Calculated properties

| Crystal | Space group | Case | Theory | Density of states within about 0.4 eV of the Fermi level [states/eV per atom] |
|---|---|---|---|---|
| Sn3SiGe2 | Imm2, orthorhombic | - | DFT-LDA | 0.136 |
| TaAlB4 | Pmmm, orthorhombic | Al_B[0] center (site 1 of 2), calculated in a cell of 24 atoms | DFT (PBEsol) | 0.211 |